First-principles data

DFT-HSE06 run on cuprite (Cu2O), sodium-for-copper substitution complexed with a magnesium-for-copper substitution (NaCu–MgCu), in its lowest form at each charge (remark: not checked against measurements) finished: lowest eigenvalue of the elastic dipole tensor in charge state +1, with the Fermi level at the VBM (positive for lattice expansion) = -10.6 eV, intermediate principal value of the force dipole tensor (elastic dipole, positive for dilation of the crystal) in the +1 charge state, E_F at the valence band top = -7.8 eV, largest elastic dipole eigenvalue at charge +1, Fermi energy at the valence-band maximum (positive if the lattice expands) = -5.3 eV
DD-RSH-CAM run on BiSbTe3 [P2/m, #10], germanium-for-antimony substitution (GeSb), an ordered alloy (remark: this method missed its lab check) finished: maximum stable charge state, q_max = 0.00 e, lowest charge state that is stable = -1 e